When RuSi2 (phase not stated) is measured, the formation enthalpy is -16 kcal/mol (298 K).
Q: What does the learned potential PET-MAD, at its own relaxed structure and not DFT's give for monoclinic RuSi2 (No. 12)?
A: The volume in a learned potential, at its own relaxed structure is 13.86 Å³ per atom, the formation energy in a learned potential, at its own relaxed structures is -0.507 eV per atom and the energy above rivals in a learned potential, at its own relaxed structures is 45 meV per atom.

Q: What does the learned potential PET-MAD, at its own relaxed structure and not DFT's give for AuGeN (P21/m)?
A: The volume in a learned potential, at its own relaxed structure is 14.96 Å³ per atom, the formation energy in a learned potential, at its own relaxed structures is -0.002 eV per atom and the energy above rivals in a learned potential, at its own relaxed structures is 89 meV per atom.

Task: estimate the the learned potential PET-MAD, at its own relaxed structure and not DFT's result for AlIrO3 (R-3).
Answer: volume in a learned potential, at its own relaxed structure 9.86 Å³ per atom, formation energy in a learned potential, at its own relaxed structures -1.777 eV per atom and energy above rivals in a learned potential, at its own relaxed structures 301 meV per atom

Q: What does the learned potential PET-MAD, at its own relaxed structure and not DFT's give for orthorhombic Ir2B (No. 59)?
A: The volume in a learned potential, at its own relaxed structure is 12.01 Å³ per atom, the formation energy in a learned potential, at its own relaxed structures is -0.089 eV per atom and the energy above rivals in a learned potential, at its own relaxed structures is 148 meV per atom.